When Sc4CSe2S in I-4m2 is calculated with PET-OMat-S (machine-learned potential) (remark: doubtful: the cell and its end members may not have kept one structure), the enthalpy of mixing ΔH_mix from the I4/mmm end members Sc4CS3 and Sc4CSe3 is 8.515 meV atom⁻¹.